With r²SCAN on r²SCAN+rVV10 geometries, we obtain for a surface Si atom (bonded to 3 N, and to Cl of the adsorbate; 0.2 Å below the adsorbate-free surface's top heavy atom) beside reacted SiCl4 (split into Cl3Si (on N and Si) and Cl (on Si)) on bare β-Si3N4(0001) (coverage 0.67 per nm²) (remark: the surface is metastable, as it has a lower form; other products may be lower) a Bader charge on Si in the ground state of 3.03 e and a QTAIM charge of Si in the presence of the core hole, including the hole's charge of 2.84 e.
Calculations on a free pair of neutral helium and molybdenum atoms (lowest state identified, spin-unrestricted SCF) with scalar-relativistic r²SCAN yield a ⟨S²⟩ at 0.3 Å of 6.00, a ⟨S²⟩ at 0.35 Å of 6.00, a ⟨S²⟩ at 0.4 Å of 6.00, a ⟨S²⟩ at 0.45 Å of 2.00, a ⟨S²⟩ at 0.5 Å of 2.00 and a ⟨S²⟩ at 0.6 Å of 2.01.
Calculations on the reaction Rh(CH2CHCH2)3(g) + 9 HCOOH(g) → Rh(s) + 18 CO(g) + 33/2 H2(g) with ωB97M(2) with measured sublimation enthalpies (remark: the same calculation in ωB97M-V missed its lab check) yield a ΔH(298 K) of reaction of 12.64 eV.
Calculations on the inelastic electron–Si$_2$H$_6$ collision yielding the cation SiH$_3$⁺ and the anion SiH$_3$⁻ in the gas phase with PBE0-D3(BJ)//ωB97X-D3(BJ) (remark: not checked against measurements) yield a thermodynamic threshold energy at 0 K of 10.07 eV.